bare AlN(10-10), surface Al atom (bonded to 3 N, and to N of the adsorbate; 0.1 Å above the adsorbate-free surface's top heavy atom) beside intact adsorbed SiMe3(NMe2), coverage 1.08 per nm² by r2SCAN+rVV10 (remark: at best metastable, as a reacted form is lower) => smallest bonded Al–N distance 1.80 Å, maximum bond distance r_max(Al–N) 1.90 Å, Al–N bond length to the adsorbate 2.06 Å